At the PBE0-D3(BJ)//ωB97X-D3(BJ) level, the gas-phase oxidative-addition pathway from IrH(PF$_{3}$)$_{3}$ + HCl to IrH$_{2}$Cl(PF$_{3}$)$_{3}$ (remark: the same calculation in ωB97M-V missed its lab check on transition metals' reaction enthalpies) shows a 298 K reaction enthalpy of -114.8 kJ mol⁻¹. At the PBEsol on rescaled r²SCAN geometries level, an additional O atom in a-NbN (cell-averaged, most favourable site 50 % filled, coexisting with ideal triplet O$_{2}$ gas) (remark: not checked against measurements; a most stable site has a host atom moved to another place, and a lower one may have been missed; a cell of the glass isn't fully settled; a learned potential made the glass) shows a log10 gas pressure (bar, 25 °C) of -124.3, a log10 gas pressure (bar, 100 °C) of -97.5 and a log10 gas pressure (bar, 400 °C) of -50.0. At the r²SCAN+rVV10//rev-vdW-DF2 level, solid Yb(C11H21Si2)3 (C11H21Si2 has SMILES C[Si](C)(C)c1cc[c-]([Si](C)(C)C)c1) (P21/c molecular crystal with 4 formula units in the primitive unit cell) (remark: the same calculation in rev-vdW-DF2 missed its lab check on differences between like compounds) shows a sublimation energy excluding zero-point and thermal contributions of 180.3 kJ mol⁻¹ and a heat of sublimation at 298 K (approximated as static energy − 2RT) of 175.3 kJ mol⁻¹. At the r2SCAN level, Sr-substituted m-phase Hf$_{0.5}$Zr$_{0.5}$O$_{2}$ (P21/c) with a Sr cation fraction of 3.12% and a compensating O-vacancy fraction of 1.56% (in-plane lattice fixed to the polar phase's (111) plane at -1% biaxial strain, most stable orientation of this phase, one Zr$_{16}$Hf$_{15}$SrO$_{63}$ special quasirandom structure) (remark: not checked against measurements; the monoclinic phase is strongly distorted) shows a ΔE relative to the polar Pca2_1 film of 20.9 meV per formula unit.